- tetragonal BaCaMnCoO5 (I4/mmm): PBEsol (remark: doubtful) energy of mixing from BaCaMn2O5 and BaCaCo2O5 in the P4/mmm structure -11.87 meV/atom